Computed values

Within PBE0-D3(BJ)/SMD//B3LYP-D4, the aqueous reaction Si(NHSiH₃)(NH₂)₂-NHSiH₃ + H₃PO₄ + H₃O⁺ (Si–N cleavage, silicon nitride cluster model) (3 further explicit waters, etchant at 1 mol/L, its parts already together, associative path) (remark: this method missed its lab check; probably overstates the barrier, as another protonated group would leave first; ωB97M-V's Si-N barriers are far below those from measured etch rates) is found to have a maximum Gibbs energy rise from the reactants or any minimum to a later transition state at 25 °C of 41.3 kJ mol⁻¹ and a base-10 logarithm of the per-bond Eyring rate in s⁻¹ at 25 °C and a pre-associated etchant concentration of 1 mol L⁻¹ of 5.6.